Formula	Symmetry	System	Theory	Remark	Result
Ag₂CdSiTeS₃	Cm, #8	p-type transport	r2SCAN+SOC	The undoped crystal's own electrons and holes change the coefficient by 10 μV/K or more up to 10¹⁸ per cm³ at 900 K, and the second set's often at heavier doping and lower temperature too. Those values hang on the gap, and on giving electrons and holes the same relaxation time. r2SCAN usually makes a gap too narrow. HSE06 gives these bands a gap of 1.49 eV	thermoelectric power at 600 K and a carrier density of 1e+18 cm⁻³ 662 uV/K; thermoelectric power at 600 K and a carrier density of 1e+19 cm⁻³ 464 uV/K; thermoelectric power at 600 K and a carrier density of 1e+20 cm⁻³ 270 uV/K; thermoelectric power at 600 K and a carrier density of 1e+21 cm⁻³ 96 uV/K
In₂Te₂S	I4₁md, #109	-	r2SCAN and r2SCAN+rVV10	-	highest polar LO phonon frequency 350 cm^-1